Calculated properties

the reaction MoOCl3* → MoOCl2* + Cl* on Si-terminated tetragonal MoSi2(112)
functional: harmonic transition-state theory on RPBE//rev-vdW-DF2
remark: it probably has a faster way to split
log10 of the forward rate coefficient in s⁻¹ at 200 °C: 12.7
log10 of the forward rate coefficient in s⁻¹ at 300 °C: 12.7
log10 of the forward rate coefficient in s⁻¹ at 400 °C: 12.6
log10 k_b (s⁻¹ per site, unit coverages) at 300 °C: 1.9
base-10 logarithm of the reactive sticking coefficient at 300 °C: 0.0

gaseous Zr2(thd)2(OiPr)6 in the saturated vapor over solid Zr2(thd)2(OiPr)6, molecular crystal, space group P-1, 1 formula unit per primitive cell, an ordered model of a disordered crystal
functional: r²SCAN+rVV10//rev-vdW-DF2
remark: the same calculation in rev-vdW-DF2 missed its lab check on differences between like compounds; melting and decomposition are ignored; a very soft mode may overstate the entropy and pressure
vapor mole fraction y_i at P_sat = 1 Torr: 0.24

rutile titanium dioxide (space group P42/mnm, No. 136), H-H pair (H_i–H_i), charge +1, spin 1/2, about C1 symmetry, nucleus: H with 1 O at 0.98 Å, part of the defect, 6.18 Å from the atom with the most spin
functional: hybrid DFT (HSE06)
remark: this charge is never the stable one
¹H isotropic hyperfine coupling constant: 0.00 MHz
¹H dipolar hyperfine coupling T (A∥ = a_iso + 2T): 0.29 MHz
Voronoi spin population of the atom: 0.000 electrons

KIn4 (space group I4/mmm), r2SCAN structure
functional: r²SCAN+SOC
average Fermi velocity: 9.99 ×10⁵ m/s

N on O's site in amorphous In-Ga-Zn oxide (In:Ga:Zn = 1:4:1), at an O site originally bonded to Ga at 1.91 Å, Zn at 1.92 Å, In at 2.44 Å
functional: HSE06 (relaxed in HSE06)
remark: a learned potential made the glass; not checked against measurements, and a related check on crystals missed; the RPA puts such levels lower in energy; one site in one model
(+1/−1) transition level below the conduction band: 1.08 eV

rutile TiO2 with 1 Al for Ti and 1 Ta for Ti in 8 formula units, lowest arrangement found, stress-free, space group Cm, the ideal rutile cell's axes a ≤ b
functional: DFT-PBEsol
remark: not checked against measurements
a-axis length: 4.592 Å
cell length b: 4.592 Å
unit cell parameter c: 2.949 Å
V_cell/Z: 31.10 Å3
maximum lattice angle deviation from 90°: 0.2 deg

polar Pca2₁ Hf0.5Zr0.5O2 containing Ga on 6.25% of cation sites together with compensating O-site vacancies on 1.56% of O sites, (001) film, +1% biaxial strain, one Hf15Zr15Ga2O63 SQS
functional: DFT (r2SCAN)
remark: not checked against measurements
cell length a: 5.316 Å
b-axis length: 5.089 Å
c lattice parameter: 5.046 Å

bare Ru(0001), reaction Ru(tmm)(CO)3 → C7H5O3Ru* + H* (by C-H scission; Ru(tmm)(CO)3 = tricarbonyl(trimethylenemethane)ruthenium) at a full inhibitor layer of ethanol (bound by EtOH → C2H5O* + ½ H2; 5.7 per nm²), less one molecule per cell,, 1.57 nm² cell
functional: r²SCAN+rVV10
remark: the inhibitors move aside, over an unknown barrier
q_Bader of the reacting C atom at the transition state: -0.38 e
q_Bader of the reacting H atom at the transition state: -0.06 e

hydroxylated m-ZrO2(-111) with 4.5 bridging OH/nm², reaction O-H* + Ru(tmm)(CO)3 → O-Ru(CO)3(tmm·H)* (Ru(tmm)(CO)3 = tricarbonyl(trimethylenemethane)ruthenium) at a full inhibitor layer of trimethoxy(propyl)silane (bound by Si(nPr)(OMe)3 + H* → SiC5H13O2* + CH4O; 2.3 per nm²), less one molecule per cell,, A = 1.33 nm² per cell
functional: rev-vdW-DF2//r²SCAN+rVV10
remark: not checked against measurements
ΔE_r for forming the adsorbed products from the non-interacting reactants: -0.08 eV

Ir(111), with a quarter layer of O in fcc hollows (2×2), C atom (bonded to H and 2 O) of intact adsorbed HCOOH, coverage 0.98 per nm²
functional: RPBE ΔSCF on r²SCAN+rVV10 geometries
remark: not checked against measurements
work-function-corrected C 1s binding-energy shift (φ of the adsorbate-free surface added) relative to C coordinated by H and 2 O in the free HCOOH molecule: -2.62 eV

amorphous indium gallium zinc oxide with an atomic ratio of In:Ga:Zn = 10:1:1, In atom (bonded to 7 O; to 6 O without the defect; 3.84 Å from the defect) at an O vacancy holding one H (charge +1; as H on metal; the missing O was bonded to 3 In; nearest metals In at 2.1 Å, In at 2.2 Å, In at 2.3 Å, In at 3.5 Å and In at 3.8 Å)
functional: DFT (r2SCAN)
remark: such values missed their lab check, which had only other elements; a learned potential made the glass; the sign means little, as η is near 1
¹¹⁵In quadrupolar coupling constant C_Q: 134 MHz
EFG asymmetry parameter η: 0.98

hydroxylated α-cristobalite SiO2(101) (4.9 OH/nm², single silanols), etch step (*O)3SiF + H2S(g) → (*O)2SiF(SH) + *OH (H2S breaking the Si-O back bond), simulation cell of 1.63 nm²
functional: r²SCAN+rVV10
Si-S distance at the transition state (a bond that the reaction forms): 2.43 Å
O-H distance at the transition state (a bond that the reaction forms): 1.10 Å
sulfur–hydrogen separation in the transition state for the bond that breaks: 1.78 Å
silicon–oxygen separation in the transition state for the bond that breaks: 1.79 Å
TS imag. freq. (lower limit): 265 cm-1

MoCl5 on O-precovered Mo(110) (6.2 O/nm²), in-plane cell area 1.12 nm²
functional: r²SCAN+rVV10//rev-vdW-DF2
remark: the same calculation in rev-vdW-DF2 missed its lab check on clean surfaces; the layer rearranges into a higher form than its reference, and a lower one may exist; it may split as it lands
adsorption energy (negative values indicate binding): -5.85 eV

one extra Zn atom in carbon-doped silicon oxide (SiCOH) with a 1:3 methyl-to-Si ratio, E_F = E_CBM − E_g/2
functional: DFT (r2SCAN)
remark: not checked against measurements; the glass is a bond-switching model; no lower charge was tried
energetically favoured charge state: 0.00 e

amorphous indium gallium zinc oxide with an atomic ratio of In:Ga:Zn = 2:3:1, Ga atom (bonded to 4 O at 1.78 to 1.92 Å), sample 1, generated by quenching, no defect introduced
functional: DFT (r2SCAN)
remark: such values missed their lab check; a learned potential made the glass
C_Q(⁷¹Ga): 22.4 MHz
EFG asymmetry parameter η: 0.77

amorphous Al2O3 film surface with an areal OH density of 7.2/nm², reaction Mo(CO)6 → Mo(CO)5* + CO at a full inhibitor layer of (dimethylamino)trimethylsilane (bound by SiMe3(NMe2) + H* → SiC3H9* + C2H7N; 2.7 per nm²), A = 1.11 nm² per cell
functional: rev-vdW-DF2//r²SCAN+rVV10
remark: not checked against measurements; one patch of a glass that a learned potential made; the separated products may be too high; the slab has a lower form
overall reaction energy, separated reactants to separated products: 1.69 eV

P + Ta system (two neutral atoms in free space), lowest electronic state found, classical scattering, repulsive part of the potential, P projectile on a stationary Ta target, lab-frame energy
functional: scalar-relativistic r²SCAN
remark: not checked against measurements
nuclear stopping cross-section ε_n at an incident energy of 117 eV: 116 eV Å²
nuclear stopping cross-section ε_n at an incident energy of 351 eV: 215 eV Å²
nuclear stopping cross-section ε_n at an incident energy of 1171 eV: 374 eV Å²
nuclear stopping cross-section ε_n at an incident energy of 3514 eV: 575 eV Å²

cubic indium phosphide (space group F-43m, No. 216), substitutional Pt on the In site (Pt_In)
functional: DD-RSH-CAM
remark: spin-orbit coupling matters here, and is left out; less sure for a partly filled d or f shell; a charge may not be stable
(−1/−2) double acceptor level above the valence band: 1.36 eV
(−1/−2) double acceptor level below the conduction band: 0.09 eV

gas-phase ion-pair formation e⁻ + CoMe(CO) → CoMe⁻ + CO⁺ + e⁻
functional: CCSD(T)//ωB97X-D3(BJ)
remark: not checked against measurements; a ground state's spin is unsure
E_th (thermochemical, 0 K): 14.92 eV

Ru atom occupying an Mo site in amorphous MoN, site average
functional: PBEsol on r²SCAN geometries
remark: not checked against measurements; a learned potential made the glass; sites were chosen for an easy hop of the host's atom
migration energy for exchange with a neighbouring Mo vacancy: 1.20 eV

B substituting for Si at the coincidence interface of C54 TiSi2(001) with Ti-terminated TiN(111), area per solute 1.38 nm², commensurate at 7:19 surface cells, twist angle of 4.2°, in-plane strains of -3.1% and -3.6% in TiN, lattice axes labelled a < b < c
functional: DFT-PBEsol
remark: not checked against measurements; an idealized interface, with no sites tried inside the TiN; the host has moments that may be an artifact; the interface was relaxed in a higher electronic state; the solute relaxes over 1 Å off that site
impurity segregation energy at the most favourable site with respect to a substitutional lattice site in bulk TiSi2 (negative = exothermic): -0.85 eV

C in place of one Al atom 4.2 Å below the Al/Ni-terminated NiAl(110) surface, C relaxes off the site
functional: BEEF-vdW on rescaled rev-vdW-DF2 geometries
remark: the same calculation in rev-vdW-DF2 missed its lab check on pure metals; metastable, as a structure with a displaced host atom lies lower
ΔE_f(C_Al) vs. CH4(g) − 2 H2(g) and solid Al: 5.48 eV

atomic F adsorbed on bare hexagonal La2O3(0001), coverage of 0.83 × 10¹⁴ cm⁻²
functional: rev-vdW-DF2//r²SCAN+rVV10
remark: not checked against measurements
E_ads (negative for stable adsorption): -3.12 eV
adsorption energy E_ads, with ½ E(F2) as the adsorbate reference: -1.95 eV

isolated Sn atom on a suspended pristine 1T-PtSe2 monolayer, saddle-point geometry for through-sheet diffusion
functional: r²SCAN+rVV10
energy required to deform the sheet: 6.32 eV